With RPBE//rev-vdW-DF2, we obtain for the reaction Ru(EtCp)2* → Ru(EtCp)* + (EtCp)* on Ru(10-11) (remark: this method puts whole depositions too far uphill) an energy of reaction with all species adsorbed separately of -2.27 eV.
Calculations on the formation of Mo* and Cl* from MoCl* on the Mo(110) surface with B preadsorbed at an areal density of 23.2 nm⁻² (periodic surface cell of 1.12 square nanometres) with RPBE//rev-vdW-DF2 (remark: this method puts whole depositions too far uphill) yield an energy of reaction with all species adsorbed separately of 1.58 eV.